* YNi2B2C in I4/mmm, (100) slab, 5.3 Å film: rev-vdW-DF2 work function 4.33 eV